Calculated properties

Task: estimate the DFT (PBE) result for Ta2Nb3N5 [P-6m2].
Answer: cell length a 2.957 Å, lattice constant c 14.45 Å, D_calc 10.79 g/cm³, mean nearest-neighbour distance 2.233 Å, d_min(Nb–first shell) 2.235 Å and longest Nb–neighbour distance in the first coordination sphere 2.244 Å